When ZrTiMn2Co2 (Pc) is calculated with MACE-MPA-0 (machine-learned potential), the V/N is 13.4 Å3/atom.